Formula, Symmetry, System, Method, Result
rhombohedral Cr1 Mn3 O8, R3̄m, "nanosheet, 1 layer", PBE+D3(BJ), density of states within about 0.2 eV of the Fermi level 0.331 states/eV per atom; spin polarisation near the Fermi level 100 %; largest spin moment on one atom 2.842 μB
rhombohedral Cr1 Cs1 S2, R3̄m, -, SCAN, net moment 0.75 μB/atom
monoclinic Ag1 Au3, C2/m, "(010) surface, 7.2 Å film", PBEsol, mean distance to the nearest neighbour 2.791 Å; distance between the film's outermost nuclei 5.646 Å; shortest distance between two atoms 2.774 Å
orthorhombic Ge2 Ir1 Ni1 Ti2, Pmn2₁, "(100) surface, 3.9 Å film", PET-OMat-S (machine-learned potential), surface energy 1.71 J/m2